DFT results

## OH-terminated amorphous HfO2 (6.7 OH nm⁻²), reaction O-H* + InMe3 → O-InMe2* + CH4 (InMe3 = trimethylindium) at a full inhibitor layer of butanethiol (bound by BuSH + OH* → C4H9S* + H2O; 3.3 per nm²), 1.19 nm² periodic slab, gas held at 10 Pa
transition-state theory on ωB97M-V//r2SCAN+rVV10 results
remark: not checked against measurements; one patch of a glass that a learned potential made; with estimated vibrations
k_B T² d ln k/dT for the reaction from the adsorbed state at 250 °C: 0.86 eV
log10 k_fwd (k_fwd in s⁻¹, adsorbed reactant) at 250 °C: 4.9
log10 of the reverse rate constant in s⁻¹ at 250 °C: -8.7
Arrhenius activation energy for product desorption into the gas phase at 250 °C: 0.05 eV
log10 of the desorption rate constant of the gaseous product in s⁻¹ at 250 °C: 12.4
log10 of the reaction probability per surface collision at 250 °C: -5.2

## hydroxylated monoclinic ZrO2(-111), with 4.5 bridging OH per nm², carrying the product of O-H* + Mo(MeCp)(CO)2(NO) → O-Mo(CO)2(NO)* + MeCpH, reaction Mo(CO)2(NO)* + H2 → MoH(CO)2(NO)* + H* (with that H on an atom that held the fragment), 1.33 nm² cell
r2SCAN+rVV10 results
remark: the reference surface relaxed to a lower form
r(H–O) for the bond formed, product structure: 0.96 Å
r(Mo–H) for the bond formed, product structure: 1.89 Å

## clean (0001) surface of cobalt, reaction C6H9* + H2O → hexyne + OH* at a full inhibitor layer of 3-hexyne (bound by hexyne → C6H9* + ½ H2; 3.4 per nm²), 1.47 nm² periodic slab, gas held at 10 Pa
transition-state theory on rev-vdW-DF2//r2SCAN+rVV10 results
remark: r2SCAN+rVV10 missed its lab check on layers' densities and losses; a higher saddle may lie on the way
k_B T² d ln k/dT for the reaction from the adsorbed state at 250 °C: 0.86 eV
log10 k_fwd (k_fwd in s⁻¹, adsorbed reactant) at 250 °C: 1.8
log10 of the reverse rate constant in s⁻¹ at 250 °C: 5.0
log10 of the reaction probability per surface collision at 250 °C: -11.0

## TiN(111), with a full layer of O in the places of the next N, and H on one O in three, carrying the product of O-H* + MoF6 → O-MoF5* + HF, reaction MoF5* + H2 → MoHF4* + HF, 0.93 nm² cell
r2SCAN+rVV10 results
remark: not checked against measurements
E_a from the adsorbed state: 1.47 eV
saddle-point energy relative to the isolated reactants: 1.37 eV
ΔE_r for forming the adsorbed products from the non-interacting reactants: 0.98 eV
ΔE_r for non-interacting reactants going to non-interacting products: 1.11 eV
energy cost of desorbing the volatile by-product: 0.14 eV

## clean (110) surface of tungsten, reaction [C4H9S]* + SiH(NMe2)3 → NMe2* + [C4H9S]SiH(NMe2)2 (SiH(NMe2)3 = tris(dimethylamino)silane) at a full inhibitor layer of butanethiol (bound by BuSH → C4H9S* + ½ H2; 6.1 per nm²), less one molecule per cell,, 1.48 nm² periodic slab, gas held at 10 Pa
transition-state theory on optB88-vdW//r2SCAN+rVV10 results
remark: not checked against measurements; from a constrained structure, not a true saddle; the final products' energy is unknown; the reference layer relaxed to a lower form; with estimated vibrations
log10 of the site-normalized net reaction rate in s⁻¹ at 150 °C, with competing channels neglected: -52.2
log10 of the site-normalized net reaction rate in s⁻¹ at 250 °C, with competing channels neglected: -43.0
log10 of the site-normalized net reaction rate in s⁻¹ at 350 °C, with competing channels neglected: -36.8

## bare Ru(0001), reaction Hf(NMe2)4 → C8H23HfN4* + H* (by C-H scission; Hf(NMe2)4 = tetrakis(dimethylamido)hafnium) at a full inhibitor layer of diethyl disulfide (bound by Et2S2 → 2 C2H5S*; 2.5 per nm²), less one molecule per cell,, 1.57 nm² cell, gas at 10 Pa
transition-state theory on r2SCAN+rVV10 results
remark: not checked against measurements; an unconfirmed saddle; no path to this product was searched; with estimated vibrations
log10 of the reverse rate constant in s⁻¹ at 250 °C: 0.5

## OH-terminated amorphous Al2O3 (7.2 OH nm⁻²), reaction O-H* + SiH4 → O-SiH3* + H2, 1.11 nm² periodic slab, gas held at 10 Pa
transition-state theory on optB88-vdW//r2SCAN+rVV10 results
remark: r2SCAN+rVV10 missed its lab check on sticking probabilities; a higher saddle may lie on the way; an unconfirmed saddle; an upper limit; from a constrained structure, not a true saddle; includes a surface proton's move; one patch of a glass that a learned potential made; other bonds change too; the slab has a lower form
log10 of the site-normalized net reaction rate in s⁻¹ at 150 °C, with competing channels neglected: -3.1
log10 of the site-normalized net reaction rate in s⁻¹ at 250 °C, with competing channels neglected: -2.3
log10 of the site-normalized net reaction rate in s⁻¹ at 350 °C, with competing channels neglected: -1.7
log10 of the site-normalized net reaction rate in s⁻¹ at 450 °C, with competing channels neglected: -1.3

## adsorbate-free (111) surface of CoSi2 whose outermost trilayer is Si-Co-Si, HfCl4 adsorbed on a full inhibitor layer of butanethiol (bound by BuSH → C4H9S* + H*; 3.6 per nm²), less one molecule per cell,, 1.10 nm² periodic slab, gas held at 10 Pa
transition-state theory on optB88-vdW//r2SCAN+rVV10 results
remark: not checked against measurements; with estimated vibrations
base-10 logarithm of the equilibrium fractional coverage of the intact adsorbate at 250 °C, without reactions: -5.5